When FeNi2O4 [Fd-3m] is calculated with PBEsol (remark: doubtful), the density of states within about 0.4 eV of the Fermi level is 0.770 states/eV per atom.
We ran PBEsol on Li2Ag2SO [Immm] and found that its electron effective mass is 0.34 m_e.
When a 2D form of Sn2ZnO3 [P21/m] (1 layer) is calculated with SevenNet-0+D3(BJ) (machine-learned potential), the formation energy is -1.21 eV/atom.
When Ga13Ge2 [R-3m] is calculated with PBEsol (remark: doubtful), the density of states within about 0.4 eV of the Fermi level is 0.254 states/eV per atom.
We ran non-SCC DFTB+LJ (tight binding) on a sheet of 3R-MoS2 [R3m] (3 layers) and found that its hole mass (harmonic mean over directions) is 0.610 m_e.
When HfZrSn2O8 [Pmm2] is calculated with AM05, the volume is 20.5 Å³/atom.
We ran r2SCAN on zinc-blende Sn0.5Ge0.5 and found that its density of states within about 0.4 eV of the Fermi level is 0.036 states/eV per atom.
We ran PBEsol on YSc4N5(100) surface [C2/m] (18.6 Å film) and found that its mean distance to the nearest neighbour is 2.157 Å, its distance between the film's outermost nuclei is 17.13 Å and its shortest distance between two atoms is 2.003 Å.
When cadmium on the aluminum site (site 2 of 4) in ordered AlSe0.75S0.25 [P3m1] (1 in 16) is calculated with PBE+D3(BJ), the lattice constant a is 3.724 Å, the lattice constant c is 15.89 Å, the mean distance from the doped site to its 4 nearest neighbours is 2.556 Å and the change in volume per atom is -0.056 %.
We ran PBE on ordered Mg0.5Cd0.5S0.5Se0.5 [P3m1] and found that its formation energy is -0.98 eV/atom.
We ran PBEsol on a neutral cadmium vacancy defect (site 1 of 2) in CaHfCd6 [P4/mmm] (32-atom cell, from the pure elements) and found that its formation energy is 1.33 eV.
When CsCl-type cesium iodide(110) surface [Pm-3m] (6.6 Å film) is calculated with PBE, the calculated smallest direct gap is 3.425 eV. In experiments on bulk CsI (CsCl type, Pm-3m), the band gap is 6.1 eV (mostly low-temperature values).